Simulation summary

harmonic transition-state theory on rev-vdW-DF2 gives CH4* → CH3* + H* on Al/Cu-terminated η2-CuAl(001) (axes b < c < a) (remark: this method missed its lab check on barriers) a log₁₀ of the forward rate constant k_f (s⁻¹) at 200 °C of -3.2, a log₁₀ of the forward rate constant k_f (s⁻¹) at 300 °C of -0.9, a log₁₀ of the forward rate constant k_f (s⁻¹) at 400 °C of 0.7, a 300 °C reverse rate constant per site at unit coverages, log10(k/s⁻¹) of -0.1 and a log10 of the probability of reaction per surface impingement from the gas at 300 °C of -12.1. CCSD(T)//ωB97X-D3(BJ) predicts that gaseous WCl3Br2 (name: dibromotrichlorotungsten) (remark: not checked against measurements) has an ionization energy without geometry relaxation of 8.48 eV, an adiabatic ionisation potential (AIP) of 8.44 eV, a vertical electron affinity of 3.16 eV, an EA_adiab of 3.56 eV and an anion vertical electron detachment energy (VEDE) of 3.66 eV. one-shot HSE06 on r2SCAN+rVV10 orbitals and geometries predicts that a free-standing (001) film of 3 cation layers cut from polar orthorhombic (Pca21) ZrO2 (polar axis c, 1×2 cell, with 1 × (O²⁻ added on the positive face and O²⁻ taken off on the negative face) per 53 Å² cell) (remark: not checked against measurements; the bare film is only metastable; it may have no barrier to the lower form; only metastable) has a surface charge-pair formation energy E_f with respect to the clean film (per pair, negative when favoured) of -2.072 eV and an ionisation energy change ΔIE from the bare film (bulk band-edge reference, two-face average) of 0.57 eV. DFT (r2SCAN) gives interstitial H near the interface of pseudomorphic Si on Si0.75Ge0.25(001) (4.1 Å into the Si from interface 1, bonded to 2 Si at charge +1, bonded to 1 Si at charge -1, Fermi level at the VBM of Si0.75Ge0.25, against H2 molecules) (remark: one site in one model; not checked against measurements) a formation energy of the +1 charge state of 1.22 eV, a formation energy of the 0 charge state of 1.62 eV and a formation energy of the -1 charge state of 1.96 eV. hybrid DFT (HSE06) gives Si-site P paired with an interstitial H atom in alpha-quartz silica [P3221] (spin magnetic moments of 1 and 0 μB in charge states +1 and 0, respectively, metastable in charge state +1) (remark: one charge is never the lowest (negative U); one vibration describes it poorly; such values missed their lab check) a Huang–Rhys factor for lattice relaxation after the charge-state change 0 → +1, evaluated in charge state +1 of 63, an effective harmonic phonon energy of the q = +1 potential energy curve in the +1/0 configuration coordinate diagram of 38 meV, a Huang–Rhys factor for lattice relaxation after the charge-state change +1 → 0, evaluated in charge state 0 of 43, an effective harmonic phonon energy of the q = 0 potential energy curve in the +1/0 configuration coordinate diagram of 88 meV and an emission FWHM at 0 K for electron capture in charge state +1 of 0.57 eV. TASK predicts that an O vacancy near the interface of amorphous ZrO2 on amorphous SiO2 (4.1 Å into the amorphous SiO2 from interface 2, at a site bonded to 2 Si) (remark: one site in one model; a metastable level in HSE06; the same calculation in HSE06 missed its lab check) has a +1/0 CTL referenced to the VBM of amorphous ZrO2 of 1.14 eV. r2SCAN+rVV10 gives a bilayer of BiTeBr (Br-Bi-Te from the bottom) on BiTeBr (Te-Bi-Br from the bottom) with its upper layer shifted 1/6 of the cell's long diagonal from AbC CbA stacking (sites lettered from the bottom, anions in capitals, AbC AcB is at 1/3) (remark: not checked against measurements) a stacking energy ΔE_stack relative to the AbC AcB registry of 52.59 meV per unit cell, an interlayer distance between facing atomic planes of 3.469 Å and a potential step (top vacuum minus bottom vacuum) of -2.6 mV. G0W0@ωB97X-D3(BJ)//ωB97X-D3(BJ) gives gaseous Al(C5Me5) (name: (pentamethylcyclopentadienyl)aluminium) a vertical ionization energy from occupied level 1 (counted from the HOMO, degenerate levels as one) of 7.5 eV. DFT (r2SCAN) gives P bound to the Ni vacancy in trinickel silicide (Ni3Si) [Pm-3m] (P coordination: 11 Ni + 1 Si, one Si atom shifted from Si site to Ni site) (remark: not checked against measurements; the small cell strains the interstitial, raising its energy) a vacancy trapping energy of interstitial phosphorus neglecting zero-point energy (positive when trapping is favorable) of 4.13 eV and a ZPE-corrected binding energy of interstitial phosphorus to the vacancy (positive for attraction) of 4.16 eV. DFT (LDA) gives Pb-alloyed SrTiO3 perovskite with 4 Pb on the Sr sublattice per 8 formula units (one SQS supercell, lattice and ions fully relaxed) (remark: not checked against measurements) a formation energy relative to 0.5 perovskite SrTiO3 + 0.5 perovskite PbTiO3 of 15.3 meV per formula unit. r2SCAN ΔSCF on r2SCAN+rVV10 geometries predicts that a surface Ge atom (bonded to O and 2 Ge, and to O of the adsorbate; 1.6 Å below the adsorbate-free surface's top heavy atom) beside reacted N2O (split into N2 (with no bond to the surface) and O (on Ge)) on (2×1)-reconstructed Ge(100) surface with one Ge–OH and one Ge–H per dimer, all Ge–OH on the same side of the row (surface coverage 0.78 nm⁻²) (remark: a 3p hole stands in for the 3d one; other products may be lower) has a Ge 3d5/2 binding energy (referenced to the vacuum level of the adsorbate-free surface, calibrated to one measured line) of 34.77 eV, a Ge 3d5/2 binding energy shift relative to the substrate peak of 0.93 eV, an initial-state Ge 3d5/2 chemical shift referenced to the substrate signal of 0.38 eV and a final-state (screening) contribution to the Ge 3d5/2 binding energy shift from the substrate line of 0.55 eV. rev-vdW-DF2 gives a single Ag adatom on 1L-WS2 (remark: the same calculation in r2SCAN+rVV10 missed its lab check on barriers) a lowest hopping diffusion barrier of 0.053 eV. r2SCAN molecular dynamics predicts that one impact of a neutral 25 eV He atom on clean W(100) (incidence: normal, impact parameters: 0.90 Å (first-layer W) and 1.31 Å (W, 1.5 Å deep), slab temperature: 0 K, depth origin: topmost host atom, positive downward) (remark: one trajectory, not a mean) has a projectile kinetic energy at 12.7 fs of 16.69 eV, a projectile kinetic energy at 15.1 fs of 16.72 eV, a projectile kinetic energy at 40.7 fs of 1.54 eV, a projectile kinetic energy at 47.9 fs of 11.07 eV, a projectile kinetic energy at 96.4 fs of 4.74 eV and a projectile kinetic energy at 191.6 fs of 1.75 eV. DFT (r2SCAN) gives a Zn atom (bonded to 4 O; 3.41 Å from the defect) at interstitial H (charge +1; as a hydroxyl; nearest metals Ga at 2.4 Å, Ga at 2.5 Å, Zn at 2.8 Å, Zn at 2.8 Å and Ga at 3.0 Å) in non-crystalline Ga-Zn oxide of metal composition Ga:Zn = 1:1 (remark: not checked against measurements; a learned potential made the glass; without the cell's charged background, about 0.2 eV higher per unit of positive charge; with the core hole its sign may differ) an initial-state contribution to the Zn 1s binding energy shift from the average over Zn atoms in the defect-free film of 0.19 eV and a Zn 1s binding energy shift without final-state effects, relative to the same atom in the absence of the defect of 0.15 eV. DFT (r2SCAN) gives an H interstitial near the Al2O3/Al0.25Ga0.75N(0001) interface (N-face (000-1) Al0.25Ga0.75N against a-Al2O3, interface 2, 2.1 Å into the amorphous side, neighbours 1 O (charge +1) or 2 Al (charge -1)) (remark: one site in one model; its depth differs with its charge; the same calculation in HSE06 missed its lab check) a spacing of the (q/q−1) and (q+1/q) charge transition levels, U_eff = ε(q/q−1) − ε(q+1/q), at q = 0 of -2.82 eV. r2SCAN on r2SCAN+rVV10 geometries gives an N atom (in C8H20N2OTa; bonded to C and Ta) of the adsorbed product of the step O-Ta(NtBu)(NEt2)2* + H2O → O-Ta(NtBu)(NEt2)(OH)* + HNEt2 (earlier: Ta(NtBu)(NEt2)3 binds at O-H and loses NEt2 as HNEt2) on amorphous Ta2O5 with 4.7 OH per nm² (coverage 0.79 per nm²) (remark: one small patch, and a learned potential made the glass; the surface is metastable, as it has a lower form; the product may have lower forms) a ground-state q_Bader(N) of -1.29 e, a QTAIM charge of N in the presence of the core hole, including the hole's charge of -1.13 e and a screening electrons gained by the adsorbate with the core hole (Bader count, which overstates charge transfer) of 0.16.